When the band of the umbrella of CH3 bonded to N (6 modes per cell) at the reacting site after the step O-SiMe3* + Sn(NMe2)4 → O-Sn(NMe2)3* + SiMe3(NMe2) (earlier: SiMe3(NMe2) binds at O-H and loses NMe2 as HNMe2) on α-cristobalite SiO2(101) with 4.9 single silanols per nm² (1.6 nm² cell) is calculated with r2SCAN+rVV10 (remark: not checked against measurements; the product may have lower forms), the infrared intensity per cell for polarization perpendicular to the surface is 2.5 km/mol. When an O atom (bonded to 3 In and 1 Zn; 3.81 Å from the defect) at interstitial H (charge -1; as H on metal; nearest metals Zn at 1.8 Å, In at 1.9 Å, Zn at 2.3 Å, Zn at 2.9 Å and In at 3.5 Å) in non-crystalline In-Zn oxide of metal composition In:Zn = 2:1 is calculated with LAK on r2SCAN geometries (remark: such values missed their lab check; a learned potential made the glass; usually not the lowest form at this charge; the sign means little, as η is near 1), the ¹⁷O quadrupolar coupling constant C_Q is 2.80 MHz.